Computed values

Crystal & Symmetry & System & Method & Remark & Result \\
\hline
P at the Σ3 (111)[1-10] symmetric tilt grain boundary in bcc Mo & - & interstitial, 5.82 solute atoms per nm² & PBEsol + Landauer transport & the same calculation in r2SCAN missed its lab check on pure metals' clean boundaries; the solute changed the boundary's structure; may not be converged & ΔRA relative to the clean boundary 0.349 fΩ m²; resistance–area product (RA) 1.12 fΩ m²; mean electron reflectivity 58.4 %; Landauer–Büttiker conductance per unit area 0.5203 ×10¹⁵ S/m² \\
the gas-phase dissociative ionization e⁻ + CNMe → CN + CH3⁺ + 2 e⁻ & - & parent molecule: methyl isocyanide & r2SCAN-D4//ωB97X-D3(BJ) & - & E$_{th}$ (thermochemical, 0 K) 14.16 eV \\
the gas-phase dissociative ionization e⁻ + SnCpMe3 → SnMe3 + Cp⁺ + 2 e⁻ & - & - & PBE0-D3(BJ)//ωB97X-D3(BJ) & not checked against measurements & E$_{th}$ (thermochemical, 0 K) 10.64 eV \\
gas-phase ligand exchange Cu(acac)2 + SiH2Cl2 → Cu(acac)Cl + SiH2ClOC(CH3)(CHC(CH3)(O)) & - & acac: acetylacetonate & PW6B95-D3(BJ)//ωB97X-D3(BJ) & not checked against measurements & enthalpy of reaction at 298 K 28.0 kJ mol⁻¹ \\
monoclinic ZrO2 & P21/c & Te on O's site, on the O site with 3 Zr neighbours at a mean 2.09 Å, net spin 0 μB at charge +8 and 1 μB at charge +7 & DFT-r2SCAN & it has rearranged away from the named sites; one charge is never the lowest (negative U); an unsure charge correction; such values missed their lab check & reorganization energy in charge state +8, from the optimized geometry of charge state +7 1.84 eV; reorganization energy in charge state +7, from the optimized geometry of charge state +8 2.06 eV \\
Sc-doped wurtzite GaN (50% of cations replaced), dopants in full columns along [0001] & - & stress-free, Ga24Sc24N48 cell, single domain & r2SCAN+rVV10 & not checked against measurements & e33 2.36 C m⁻²; e31 -0.60 C m⁻²; e15 -0.21 C m⁻²; thin-film piezoelectric stress constant e31,f (clamped) -2.34 C m⁻² \\
gaseous MoCl(NCMe)⁻ & - & quintet, anion of: (acetonitrile)chloromolybdenum & ωB97X-D3(BJ) & - & net Hirshfeld charge on the Mo atom 0.11 e; net Hirshfeld charge on the Cl atom -0.50 e; Hirshfeld charge on the acetonitrile ligand -0.61 e; Mo Hirshfeld spin population 4.36; Cl Hirshfeld spin population 0.13; Hirshfeld spin population on the acetonitrile ligand -0.49 \\
bare RuAl(110) & - & C atom (in C2H6N; bonded to 3 H and N, and to Ru of the surface) of reacted Sn(NMe2)4 (split into C6H18N3Sn (on Al and Ru) and C2H6N (on Al and Ru)), coverage 1.00 per nm² & PBEsol ΔSCF on r2SCAN+rVV10 geometries & its lab check passed, but had no case like this; other products may be lower & C 1s XPS peak position on a Fermi-referenced binding-energy scale calibrated with one measured line 285.32 eV \\
As in place of one Ti atom 2.2 Å below the TiN(100) surface & - & - & r2SCAN+rVV10 on rescaled rev-vdW-DF2 geometries & the same calculation in rev-vdW-DF2 missed its lab check on pure metals & formation energy of substitutional As at the Ti site relative to AsH$_{3}$(g) − 3/2 H$_{2}$(g) and Ti(s) 6.72 eV; energy of the impurity at this site relative to the same kind of site 4.2 Å deep (negative means more stable here) 0.05 eV \\
the reaction RuO3* → RuO2* + O* on Ru(0001) precovered with 5.9 I per nm² & - & 1.02 nm² cell & optB88-vdW//rev-vdW-DF2 & the same calculation in rev-vdW-DF2 missed its lab check on clean surfaces' barriers; the saddle has no imaginary mode on a rigid slab & reaction barrier measured from the adsorbed reactant 0.09 eV; reverse reaction barrier with respect to separately adsorbed products 1.21 eV; transition-state destabilisation relative to the clean surface, both energies referenced to the gas (positive = less stable) 1.70 eV \\
TiSi$_{2}$ & Fddd & freestanding 1.07 nm thick membrane with (001) surface orientation, made, with a the shortest axis and c the longest, 5 atomic layers, with 5.1 N atoms/nm² adsorbed in an ordered layer on the top face, 300 K, current along [100] & DFT-r2SCAN & not checked against measurements & ballistic Landauer conductance per unit width at μ − E$_{F}$ = -0.2 eV 6.18 G₀/nm; ballistic Landauer conductance per unit width at μ − E$_{F}$ = -0.1 eV 5.08 G₀/nm; ballistic Landauer conductance per unit width at μ − E$_{F}$ = +0.1 eV 6.67 G₀/nm; ballistic Landauer conductance per unit width at μ − E$_{F}$ = +0.2 eV 7.46 G₀/nm \\
amorphous In-Ga-Zn oxide (In:Ga:Zn = 1:3:2) & - & O atom (bonded to 1 In and 2 Ga; 3.39 Å from the defect) at an O vacancy holding one H (charge +1; as H on metal; the missing O was bonded to 3 Ga; nearest metals Ga at 1.7 Å, Ga at 1.9 Å, Ga at 2.0 Å, Zn at 3.5 Å and Zn at 3.5 Å) & DFT-r2SCAN & such values missed their lab check; a learned potential made the glass; the sign means little, as η is near 1 & ¹⁷O quadrupolar coupling constant C_Q 3.67 MHz; EFG asymmetry parameter η 0.98 \\
Al(CH$_{3}$)Cl$_{2}$(ads) on Al$_{3}$Ta(110) with Al termination & - & - & RPBE//rev-vdW-DF2 & the same calculation in rev-vdW-DF2 missed its lab check & E$_{ad}$ (negative = bound) -1.15 eV; ΔE$_{form}$ (ref. Al(s), CH$_{4}$(g), HCl(g), H$_{2}$(g)) -2.58 eV \\
Gd–Ge co-doped polar o-phase Hf$_{0.5}$Zr$_{0.5}$O$_{2}$ (Pca2_1) with Gd on 6.25% and Ge on 3.12% of cation sites, compensated by vacancies on 1.56% of O sites & - & stress-free, one quasi-random Zr15Hf14Gd2GeO63 cell, uniform polarization reversal with oxygen crossing the cation planes, through Pbcm & DFT (LDA) & not checked against measurements & energy barrier for polarization reversal 134.6 meV per formula unit; ΔE(reversed − initial), same dopant site occupancy 9.0 meV per formula unit; P$_{s}$ along c (ΔP/2) 69.4 μC cm⁻² \\
clean CoSi$_{2}$(111) surface with Si–Co–Si trilayer termination & - & surface Co atom (bonded to 7 Si, and to Cl of the adsorbate; 0.5 Å below the adsorbate-free surface's top heavy atom) beside reacted BCl3 (split into BCl2 (on Co and Si) and Cl (on Co and Si)), coverage 0.91 per nm² & RPBE ΔSCF on r2SCAN+rVV10 geometries & its lab check passed, but had no case like this; its calibration, in a metal, may not carry over; other products may be lower & Co 2p3/2 XPS peak position on a Fermi-referenced binding-energy scale calibrated with one measured line 778.29 eV \\
H-terminated Si(100)-(2×1), one H per surface dimer atom & - & reaction Si-H* + HfCl4 → Si-HfCl3* + HCl, 1.18 nm² cell & r2SCAN+rVV10 & not checked against measurements & E(adsorbed products) − E(separated reactants) 1.03 eV; overall reaction energy, separated reactants to separated products 1.43 eV; E$_{des}$ of the gaseous product 0.40 eV \\
IrCl$_{2}$* → IrCl* + Cl* on Al/Ir-terminated IrAl(110) & - & - & harmonic transition-state theory on r2SCAN+rVV10//rev-vdW-DF2 & the same calculation in rev-vdW-DF2 missed its lab check on barriers; only an estimate, as no saddle converged & log10 of the rate constant of the forward reaction in s⁻¹ at 200 °C 8.4; log10 of the rate constant of the forward reaction in s⁻¹ at 300 °C 9.3; log10 of the rate constant of the forward reaction in s⁻¹ at 400 °C 9.8; 300 °C reverse rate constant per site at unit coverages, log10(k/s⁻¹) 9.2 \\
layered hexagonal GaN (layers constrained to be planar) with 33.3% of the cations replaced by Sc atoms that fill adjacent basal planes one after another & - & stress-free, Ga32Sc16N48 cell & HSE06 on r2SCAN+rVV10 geometries & this method missed its lab check & calculated energy gap (counting any defect levels) 2.78 eV \\
neutral complex [Cu(C$_{5}$H$_{7}$O$_{2}$)(H$_{2}$O)] in water & - & distorted T-shaped, singlet, ligand bound by 2 carbonyl O; ligand, in any protonation state: acetylacetonate & ωB97M-V/SMD//B3LYP-D4 with no outer waters & - & IAO charge on Cu 0.74 e; intrinsic atomic orbital charge on the acetylacetonate ligand -0.83 e; aqua ligand charge (IAO) 0.09 e; IAO partial charge of the most positively charged hydrogen atom 0.440 e \\
amorphous InGaZnO$_{4}$ & - & O atom (bonded to 3 In and 1 Zn; 3.43 Å from the defect) at an O vacancy (charge +2; the missing O was bonded to 3 In and 1 Zn; nearest metals In at 2.2 Å, Zn at 2.3 Å, In at 2.4 Å, In at 2.6 Å and Ga at 3.1 Å) & HSE06 on r2SCAN geometries & such values missed their lab check; a learned potential made the glass & ¹⁷O quadrupolar coupling constant C_Q -3.94 MHz \\
Ta_4 on clean AlN(10-10) & - & lowest form found, unreacted with the surface & HSE06+D3(BJ)//r2SCAN+rVV10 & the same calculation in r2SCAN+rVV10 missed its lab check; the program warned about an electronic state; the flat form isn't level & binding energy per atom relative to isolated adatoms (positive = bound) 1.52 eV; E$_{b}$/n relative to isolated gas-phase atoms (positive = bound) 6.12 eV \\
vacant O site in amorphous In–Ga–Zn oxide (In:Ga:Zn = 1:2:1) & - & 171-atom sample no. 1 & HISS + transition-state theory with r2SCAN prefactors & a learned potential made the glass; not checked against measurements & E$_{a}$ from an Arrhenius fit of the defect diffusivity over 100–400 °C, charge state +2 1.48 eV; log10 of the diffusion prefactor in cm²/s (charge +2, 100 to 400 °C) -1.1 \\
amorphous multicomponent oxide with In, Ga and Zn cations in a mole ratio of 1:1:2 & - & Zn atom (bonded to 4 O; to 3 O without the defect; 3.69 Å from the defect) at interstitial H (charge -1; as H on metal; nearest metals Zn at 1.7 Å, Zn at 1.8 Å, Ga at 2.2 Å, Zn at 2.9 Å and Zn at 3.1 Å) & DFT-r2SCAN & not checked against measurements; a learned potential made the glass; usually not the lowest form at this charge; includes a lasting rearrangement of the glass; without the cell's charged background, about 0.2 eV higher per unit of positive charge; with the core hole its sign may differ & initial-state Zn 1s core-level binding energy shift relative to the Zn average in the defect-free film 0.18 eV; initial-state Zn 1s core-level binding energy shift relative to the same atom in the defect-free structure -0.18 eV \\
CpH* on CoAl(110) (Al/Co termination) & - & - & RPBE//rev-vdW-DF2 & the same calculation in rev-vdW-DF2 missed its lab check & E$_{ad}$ (negative = bound) -0.71 eV; reaction energy of formation from gaseous CH$_{4}$ and gaseous H$_{2}$ 5.79 eV \\